Calculated properties

We ran a collision-limit estimate on CCSD(T)//PBE0-D3(BJ) on the gas-phase reaction Ga(OEt)3 → Ga(OEt)2 + OEt (remark: not checked against measurements) and found that its log10(k∞,max/s⁻¹) at 200 °C is -21.7, its log10(k∞,max/s⁻¹) at 300 °C is -14.3 and its log10(k∞,max/s⁻¹) at 400 °C is -9.1.
We ran r2SCAN on a Zn atom (bonded to 4 O; 2.99 Å from the defect) at an O vacancy (charge 0; the missing O was bonded to 1 In and 2 Ga; nearest metals Ga at 1.6 Å, In at 1.7 Å, Ga at 2.5 Å, Zn at 3.0 Å and Ga at 3.5 Å) in amorphous InGaZnO4 of low density (5.53 g/cm³) (remark: such values missed their lab check; a learned potential made the glass) and found that its ⁶⁷Zn C_Q is 15.3 MHz and its electric field gradient asymmetry parameter is 0.82.